DFT results

gamma-Nb4N3 in #139, Al_Nb (5-fold site), 1 in 20
functional: hybrid DFT (HSE06)
substitution energy: 0.88 eV

hcp Ag in P63/mmc, Ni substituting for Ag, 1 in 36
functional: hybrid DFT (HSE06)
remark: doubtful: it includes the strain energy of another functional's geometry
substitution energy: 1.08 eV

Zr3Zn3N in #227, vanadium substituting for Zr, 1 in 12
functional: HSEsol
average DOS within approximately ±0.4 eV of the Fermi level: 0.469 states/eV per atom

NbAu2 (001) in #63, 9.6 Å film
functional: DFT (LDA)
remark: doubtful: the cells may differ in a second way, such as a distortion that only some of them made, so their differences needn't come from the stated change
E_vac − EF: 5.20 eV

ordered Sr2ZnSb1.5P0.5 in #8
functional: BEEF-vdW
remark: doubtful: it includes the strain energy of another functional's geometry
mixing energy relative to Sr2ZnSb2 and Sr2ZnP2 in the Ibam structure: 20.58 meV/atom

ordered Hf0.5Ti1.5Cu (110) in #99, 4.2 Å film
functional: vdW-DF3-opt1
theoretical band-gap energy: 0.00 eV

Sn6Si3Ge in Cm
functional: GFN1-xTB (tight binding)
mean atomic volume: 28.0 A^3/atom

PdNi7 in R-3m
functional: DFT-PBEsol
mean atomic volume: 11.0 A^3/atom

Ni4CuAl5 in #123
functional: DFT-PBEsol
average DOS within approximately ±0.4 eV of the Fermi level: 0.358 states/eV per atom

HfWO4 in I41md, (100) surface, 10.2 Å film
functional: hybrid DFT (HSE06)
E_vac − EF: 3.83 eV

Hf4TaSe10 in #2, Ti_Hf (site 1 of 2), 1 in 8
functional: r2SCAN+D3(BJ)
length of lattice vector a: 3.672 Å
unit-cell parameter b: 8.879 Å
lattice constant c: 11.54 Å
avg. dopant–NN distance (6 neighbors): 2.588 Å
volume change per atom: -1.404 %

BeZn4S5 (11-20) in #160, 7.4 Å film
functional: GAM
CBM depth below vacuum: 3.22 eV

RbCu2VS4 in #40, P_S (next to 2 Cu and 1 V), 1 in 16
functional: TASK
remark: doubtful: the result may have an error that comes from the set-up or the analysis
maximum spin magnetic moment on a single atom: 0.219 μ_B

V2Ru2Ga in #63
functional: DFT (r2SCAN)
mean atomic volume: 13.4 A^3/atom

rock-salt uranium antimonide
functional: DFT (r2SCAN)
average DOS within approximately ±0.4 eV of the Fermi level: 1.261 states/eV per atom
spin polarization around the Fermi energy: 76.19 %
maximum spin magnetic moment on a single atom: 2.615 μ_B
experimental value: ordered moment 2.82 μB (for U, antiferromagnetic)

BaSr4Zn in P4/mmm, Al substituting for Zn, 1 in 4
functional: DFT (r2SCAN)
remark: doubtful
substitution energy: 0.05 eV

CaLaCuTe3 (001) in #11, 9.6 Å film
functional: DFT (r2SCAN)
E_surf: 0.27 J m-2

Y4Pd2Ag (10-11) in #166, 4.2 Å film
functional: BLYP
average DOS within approximately ±0.2 eV of the Fermi level: 1.030 states/eV per atom

Ba4SbTe2Cl in I4/mmm, (100) surface, 10.3 Å film
functional: DFT (r2SCAN)
CBM depth below vacuum: 2.27 eV

Sc2Zn2Sn (100) in #127, 6.8 Å film
functional: DFT (LDA)
remark: doubtful: it includes the strain energy of another functional's geometry
E_surf: 1.42 J m-2

Ba3Zn2P4 in #12
functional: DFT (r2SCAN)
formation energy from the elements: -1.02 eV/atom

Mg2Sc3Hf in P4/mmm
functional: DFT (r2SCAN)
average DOS within approximately ±0.4 eV of the Fermi level: 0.999 states/eV per atom
Hill shear modulus: 37.55 GPa
polycrystalline Young's modulus (Hill): 92.72 GPa
C11: 121.2 GPa
C12: 8.75 GPa
C13: 47.29 GPa

Mg4ScRh5 in P4/mmm, (110) surface, 8.8 Å film
functional: hybrid DFT (HSE06)
E_vac − EF: 4.14 eV

WSTe in P-6m2, neutral S-on-W antisite (next to 6 S), 24-atom cell
functional: r2SCANh
theoretical E_gap (HOMO-LUMO): 0.136 eV